| crystal | symmetry | system | theory | remark | result |
|---|---|---|---|---|---|
| rutile SnO2 | P42/mnm | neutral O vacancy, 24-atom cell, Sn-rich | PBE+D3 | doubtful: it includes the strain energy of another functional's geometry | ΔEf 1.4 eV |
| Al3In2As5 | Cm | neutral v_As (site 1 of 5), supercell of 30 atoms | DFT-PBE | doubtful | cell spin magnetic moment 0.333 μB; largest local spin magnetic moment μ_spin 0.114 μB |
| SnZn2Cd2GeO8 | Pmm2 | - | DFT (LDA) | - | ΔH_mix relative to CdZnSnO4 (Pmma) and CdZnGeO4 (Pmma) 8.275 meV atom⁻¹ |
| GeSiO4 | P2_1/c | - | DFT-PBEsol | - | cell volume per atom 9 Å³/atom |
| ferroelectric LiTaO3 | R3c | Hf substituting for Ta, 1 in 8 | DFT-PBE | - | a 5.206 angstrom; c 14.00 angstrom; doped-site bond distance d_avg, averaged over the 6 nearest neighbours 2.076 angstrom; ΔV/V (per-atom volumes) 1.040 % |
| Ga2Cu2S3Se | C2 | - | PET-OMat-S (machine-learned potential) | - | compression modulus 71 GPa |
| Cu (copper) | - | - | DFT (LDA) | - | D(E) averaged from about 0.4 eV below to about 0.4 eV above EF 0.318 states/eV per atom |
| Pb2Pd | I4/mcm | (101) surface, t_film = 6.7 Å | DFT (LDA) | - | specific surface energy 0.8 J/m^2 |
| AlCo3Fe2 | P4/mmm | (110) surface, t_film = 8.1 Å | DFT-PBE | doubtful | D(E) averaged from about 0.2 eV below to about 0.2 eV above EF 0.622 states/eV per atom; near-EF spin polarization -30.53 % |
| LiAlS2 | P3m1 | (11-20) surface, 11.3 Å film | revPBE | - | ionization potential 6.0 eV |
| Al5Ni2 | I4/mmm | Zn_Al (4-fold site), x_Zn = 20% | DFT-PBEsol | - | a 2.797 angstrom; c 24.19 angstrom; doped-site bond distance d_avg, averaged over the 4 nearest neighbours 2.521 angstrom; ΔV/V (per-atom volumes) -1.356 % |
| NaKH2 | P4/mmm | (110) surface, t_film = 12.8 Å | DFT-HSE06 | - | theoretical band gap 3.7 eV |
| MoWS4 | - | isolated sheet | DFT-HSE06 | - | ionization potential 6.2 eV |
| Al2CuAg2 | Immm | (010) surface, t_film = 7.8 Å | DFT-PBE | - | specific surface energy 1.1 J/m^2 |
| Si7C | P-43m | - | PET-OMAD-S (machine-learned potential) | - | cell volume per atom 17 Å³/atom |
| Al7Mg | R-3m | (11-20) surface, t_film = 5.8 Å | MEAM (force field) | - | specific surface energy 0.8 J/m^2 |